First-principles data

At the r²SCAN+rVV10 level, Cs₂Sn(NH₂)₆ [P3̄, No. 147] shows a mean atomic volume of 10.8 A^3/atom.
According to DFT-r2SCAN, ThNCl [P4/nmm, No. 129] has a ⟨q_Bader⟩(Th) of 2.50 e, a ⟨q_Bader⟩(N) of -1.71 e and a ⟨q_Bader⟩(Cl) of -0.79 e.
At the DFT-r2SCAN level, NiIrCuGa [F4̄3m, No. 216] shows an interband contribution to ε2 at 3 eV of 12 and an interband contribution to ε2 at 5 eV of 7.5.
At the r²SCAN+rVV10 level, Cs₂CuI₃Br [Immm, No. 71] shows a minimum Cu–I interatomic distance of 2.70 Å, a minimum Cu–Br interatomic distance of 2.81 Å and a minimum Cs–Br interatomic distance of 3.70 Å.
According to r²SCAN+rVV10, V₄MoSe₁₀ [R3m, No. 160] has a magnetic moment of 0.00 μ_B/atom.
According to DFT-HSE06, LiO₃ [Imm2, No. 44] has a calculated smallest direct gap of 3.36 eV.
At the r²SCAN+rVV10 level, RbK₂InBr₄ [P2/m, No. 10] shows a K0 of 18 GPa.
At the r²SCAN+rVV10 level, Ba₂Ni₃ [P3̄m1, No. 164] shows a Ba 5p orbital occupancy per atom of 6.0, a DOS-weighted average of E − EF over occupied Ba 5p states of -14.15 eV, a Ni 3d orbital occupancy per atom of 9.0 and a DOS-weighted average of E − EF over occupied Ni 3d states of -1.78 eV.
According to DFT-r2SCAN, CuAu₂Zn₃ [Cmmm, No. 65] has a shear modulus of 29.5 GPa, a Young's modulus E of 82.5 GPa, a Poisson ratio of 0.40, a density ρ of 12.4 g/cm3, a bulk modulus B of 134 GPa and a universal elastic anisotropy index of 4.4.
According to DFT-r2SCAN, La₆FeRh₂ [P2₁/c, No. 14] has a ⟨q_Bader⟩(La) of 0.85 e, a ⟨q_Bader⟩(Fe) of -1.41 e and a ⟨q_Bader⟩(Rh) of -1.85 e.
At the DFT-r2SCAN level, CaCu₂Al₁₀ [Fmmm, No. 69] shows a mean atomic volume of 16.5 A^3/atom.
According to DFT-r2SCAN, Mn₄ZnInC₂ [P6̄m2, No. 187] has a stiffness coefficient c11 of 280 GPa, a stiffness coefficient c12 of 80.9 GPa, a stiffness coefficient c13 of 71.5 GPa, a stiffness coefficient c33 of 254 GPa and a stiffness coefficient c44 of 89.4 GPa.
According to DFT-r2SCAN, Ba₃La₂Ge₄ [P2₁/c, No. 14] has a Ge 4s orbital occupancy per atom of 1.5, a Ge 4s-band center vs. VBM (occupied states) of -7.82 eV, a Ge 4p orbital occupancy per atom of 3.5 and a Ge 4p-band center vs. VBM (occupied states) of -1.66 eV.
At the DFT-r2SCAN level, RhCuZn₂ [P4/mmm, No. 123] shows a principal EFG component Vzz at the Rh site of 2.54 ×10²¹ V/m², a Rh quadrupolar asymmetry parameter ηQ of 0.00, a principal EFG component Vzz at the Cu site of 5.64 ×10²¹ V/m², a Cu quadrupolar asymmetry parameter ηQ of 0.00, a size of the Cu NMR quadrupolar coupling CQ of 30.0 MHz and a highest-frequency Cu NQR line of 15.0 MHz.
At the DFT-r2SCAN level, VCoRuIr [Pmmm, No. 47] shows a V 3d orbital occupancy per atom of 3.8, a DOS-weighted average of E − EF over occupied V 3d states of -2.49 eV, a Co 3d orbital occupancy per atom of 7.7, a DOS-weighted average of E − EF over occupied Co 3d states of -2.18 eV, a Ru 4d orbital occupancy per atom of 7.3 and a DOS-weighted average of E − EF over occupied Ru 4d states of -3.02 eV.
At the DFT-r2SCAN level, MnRu2Ir5 [I4/mmm] shows a site-projected magnetic moment of Mn of 3.47 Bohr magnetons and a site-projected magnetic moment of Ru of -0.21 Bohr magnetons.